First-principles data

compound  symmetry  system  theory  result
Pd3CoSe2Te2  P3m1  -  DFT-PBE  lattice constant a 3.975 Å; lattice constant c 11.34 Å; density 8.470 g/cm³; mean distance to the nearest neighbour 2.652 Å; mean distance from Se to its 6 nearest neighbours 2.690 Å
WSeTe  -  sheet, two layers, turned 180°, Se over a hollow  rVV10  lattice constant a 3.473 Å; mean distance to the nearest neighbour 2.646 Å; height between the outermost atoms 10.49 Å; spacing of the two layers' centres 6.963 Å
InS  -  freestanding sheet, parallel bilayer, S-on-S stacking  PBE+D3(BJ)  lattice constant a 3.857 Å; mean distance to the nearest neighbour 2.529 Å; height between the outermost atoms 13.99 Å; spacing of the two layers' centres 8.799 Å
PbGeSe2Te  -  freestanding sheet, two monolayers stacked with a 180° twist, selenium above tellurium  rVV10  lattice constant a 4.005 Å; mean distance to the nearest neighbour 2.812 Å; height between the outermost atoms 17.83 Å; spacing of the two layers' centres 10.22 Å
MnWSi2  Amm2  -  DFT-PBEsol  lattice constant a 3.971 Å; lattice constant b 3.012 Å; lattice constant c 8.663 Å; density 9.454 g/cm³; mean distance to the nearest neighbour 2.391 Å; mean distance from Mn to its 7 nearest neighbours 2.481 Å
PtO2  -  freestanding sheet, parallel-stacked bilayer with O directly above non-interfacial O  PBE+D3(BJ)  lattice constant a 3.142 Å; mean distance to the nearest neighbour 2.046 Å; height between the outermost atoms 6.121 Å; spacing of the two layers' centres 4.225 Å
Bi2S3  -  freestanding sheet, bilayer, one layer rotated by 180°, S directly above S  PBE+D3(BJ)  lattice constant a 3.994 Å; mean distance to the nearest neighbour 2.775 Å; height between the outermost atoms 16.79 Å; spacing of the two layers' centres 10.14 Å
Ga4PAs2Sb  Amm2  -  DFT-PBE  lattice constant a 4.107 Å; lattice constant b 8.229 Å; lattice constant c 11.62 Å; density 4.918 g/cm³; mean distance to the nearest neighbour 2.464 Å; mean distance from Ga to its 4 nearest neighbours 2.518 Å
HfZrSe2Te2  Pm  -  PBE+D3(BJ)  lattice constant a 6.362 Å; lattice constant b 3.799 Å; lattice constant c 6.578 Å; density 7.133 g/cm³; mean distance to the nearest neighbour 2.733 Å; β of the conventional cell 90.02 °
TaS2  -  sheet, two layers, parallel, S over Ta  PBE+D3(BJ)  lattice constant a 3.336 Å; mean distance to the nearest neighbour 2.468 Å; height between the outermost atoms 9.060 Å; spacing of the two layers' centres 5.970 Å
GaSe  -  freestanding sheet, double layer, 180° relative rotation, Se facing a hollow of the other layer  PBE+D3(BJ)  lattice constant a 3.773 Å; mean distance to the nearest neighbour 2.462 Å; height between the outermost atoms 12.72 Å; spacing of the two layers' centres 7.910 Å
Li2GaSb  Fm-3m  -  DFT-PBE  lattice constant a 6.750 Å; density 4.435 g/cm³; mean distance to the nearest neighbour 2.923 Å; mean distance from Ga to its 8 nearest neighbours 2.923 Å
WReP2  Pmm2  -  DFT-PBEsol  lattice constant a 3.124 Å; lattice constant b 3.248 Å; lattice constant c 5.568 Å; density 12.70 g/cm³; mean distance to the nearest neighbour 2.430 Å; mean distance from W to its 6 nearest neighbours 2.433 Å
Mo2As2O  R-3m  -  DFT-PBEsol  lattice constant a 4.228 Å; lattice constant c 18.94 Å; density 6.078 g/cm³; mean distance to the nearest neighbour 2.108 Å; mean distance from As to its 4 nearest neighbours 2.487 Å
WSe2  -  freestanding sheet, parallel bilayer, Se-on-Se stacking  rev-vdW-DF2  lattice constant a 3.300 Å; mean distance to the nearest neighbour 2.544 Å; height between the outermost atoms 10.55 Å; spacing of the two layers' centres 7.178 Å
NiTa2  Fm-3m  -  DFT-PBEsol  lattice constant a 5.880 Å; density 13.74 g/cm³; mean distance to the nearest neighbour 2.546 Å; mean distance from Ni to its 8 nearest neighbours 2.546 Å